Calculated properties

Within vdW-DF-C09, AgCu3Ni2Sn2 in Pmm2, #25 (remark: doubtful: it includes the strain energy of another functional's geometry) is found to have a formation energy per atom of 0.05 eV/atom.
GeSiO4 in Cmmm (on the lattice of ZrSiO4) was studied in GGA-PBE, where its mean NN distance equals 1.921 angstrom and its Ge-site bond length averaged over the 6 nearest neighbours equals 2.015 angstrom.
Within GGA-PBE, an ultrathin sheet of AgGaSSe is found to have a DOS near E_F (about ±0.2 eV) of 0.761 states/eV per atom and a mean in-plane stiffness (2D Young's modulus) of 21.47 N/m.
Fe2Co4PbSi in R-3m (-1% biaxial strain in the (0001) plane) was studied in PET-OMat-S (machine-learned potential), where its energy difference ΔE with respect to the unstrained lattice equals 2.029 meV per atom and its mean biaxial stress (tension positive) equals -2.556 GPa.
Within HSE, Ba2TiSnO6 in P4/mmm, #123 is found to have a calculated E_g (direct) of 3.424 eV.
Within vdW-DF-C09, SnSi2CGe2 in P3m1, #156 is found to have a formation energy per atom of 0.28 eV/atom.
Within GGA-PBEsol, NbTi5O12 in C2/m, #12 (-2.4% biaxial strain in the (001) plane) is found to have a calculated VBM–CBM gap of 0.00 eV.
TiVGe4 in F222 (+1.6% uniaxial strain along [100]) was studied in SCAN, where its DOS near E_F (about ±0.2 eV) equals 0.447 states/eV per atom.
Sb2O3 in Fd-3m, #227 was studied in rev-vdW-DF2, where its formation energy per atom equals -1.47 eV/atom. In the lab, it shows a formation enthalpy of -166.6 kcal/mol (II, octahedral, 298 K).
Within vdW-DF2, Si2GeSn in Cm (+5.4% shear strain between [010] and [100]) is found to have a DOS near E_F (about ±0.4 eV) of 0.108 states/eV per atom.
Within GFN1-xTB (tight binding), C7Sn in P3m1 (remark: without LO-TO splitting) is found to have a highest Γ-point phonon frequency of 1226 1/cm.
Sn4C9Si3 in P3m1, #156 was studied in rVV10, where its calculated VBM–CBM gap equals 0.00 eV.